DFT results

formula	symmetry	case	functional	remark	result
rhombohedral CaPbTe2 (calcium lead telluride)	#166	-	GW (G0W0 from PBE)	-	computed band-gap energy 2.1 eV
Ir3Sn2Pb	R32	-	DFT-LDA	-	density of states within about 0.4 eV of the Fermi energy 0.458 states/eV per atom
Nb2PbC	P63/mmc	-	PBEsol+DMFT	-	largest persistent d-electron local moment in the paramagnet 0.000 μB; maximum short-time (τ = 0) d-shell moment 1.704 μB; quasiparticle mass renormalization 1.079
monoclinic Cs2PuBr5Cl	#8	-	HSE06+SOC	-	net magnetization 0.4 μ_B/atom
rhombohedral AlGaN2 (aluminum gallium nitride)	#160	biaxial ε_∥ = +1.6%, (0001) plane	DFT (PBEsol)	without LO-TO splitting	highest optical phonon frequency at Γ 763 cm-1
tetragonal FeRh2In intermetallic	#123	at 6 gigapascals	hybrid DFT (HSE06)	-	volume per atom 15 A^3/atom
Nb5Fe	P4/mmm	-0.8% biaxial strain in the (001) plane	MEAM (force field)	-	strain energy 1.397 meV atom⁻¹; average in-plane normal stress (+ tensile, − compressive) -1.667 GPa
orthorhombic Sr2IrPtIn4 intermetallic	#38	-	r²SCAN+rVV10	-	computed band-gap energy 0.0 eV